Simulation summary

Ta₂BiInO₈ [P-1, #2]
functional: r2SCAN
lowest ω_opt(Γ) (< 0 if imaginary): 50.83 cm-1

Ga₃Cu₂ [P-3m1, #164]
functional: PBEsol
lowest ω_opt(Γ) (< 0 if imaginary): 88.80 cm-1

In₆Au₂AgNi₃ [R-3, #148]
functional: r2SCAN
lowest ω_opt(Γ) (< 0 if imaginary): 59.58 cm-1

LuSb2O4Cl [P4/mmm], +1.6% biaxial strain in the (100) plane
functional: r2SCAN+D3(BJ)
lowest ω_opt(Γ) (< 0 if imaginary): 68.08 cm-1
average high-frequency dielectric constant: 5.478
directionally averaged long-wavelength refractive index: 2.341